DFT results

At the PBE+D3 level, ordered Mg0.75Zn0.25O (P4/mmm) (at 2.5 GPa) shows a theoretical smallest direct gap of 3.665 eV.